Simulation summary

With r²SCAN, we obtain for IrRu3Y2 (10-11) (P63/mmc) (outermost layer half a layer of Ir, subsurface YRu) an outward shift δz of outer Ir atoms with respect to mid-slab of -0.38 Å. With r2SCAN+rVV10, we obtain for NaCl-type dysprosium antimonide (110) (outermost layer half a layer of DySb, subsurface DySb) an outward shift δz of outer Dy atoms with respect to mid-slab of -0.27 Å and an outward shift δz of outer Sb atoms with respect to mid-slab of 0.07 Å. With r2SCAN+U, we obtain for manganese(III) hydrogen pyrophosphate (001) (P21/c) (outermost layer Mn, subsurface HO4) an outward shift δz of outer Mn atoms with respect to mid-slab of -0.82 Å. Calculations on magnesium metavanadate (11-1) (C2/c) (outermost layer O, subsurface V) with r²SCAN yield an outward shift δz of outer O atoms with respect to mid-slab of 1.15 Å. Calculations on red lead (100) (Pbam) (outermost layer 2 O, subsurface 3 Pb) with r²SCAN yield an outward shift δz of outer O atoms with respect to mid-slab of -0.10 Å. Calculations on clinopyroxene cobalt metagermanate (001) (outermost layer O, subsurface O, O and Ge) with r2SCAN+U yield an outward shift δz of outer O atoms with respect to mid-slab of -0.23 Å. Calculations on Al2SeTe2 (110) (Imm2) (outermost layer Te, subsurface Al) with r2SCAN+rVV10 yield an outward shift δz of outer Te atoms with respect to mid-slab of 0.16 Å. Calculations on the (010) surface of Pt2AuZn4 (Cmmm) (ending in half a plane of AuZn2 over Pt) with r²SCAN yield an outward shift δz of outer Zn atoms with respect to mid-slab of -0.19 Å and an outward shift δz of outer Au atoms with respect to mid-slab of 0.32 Å.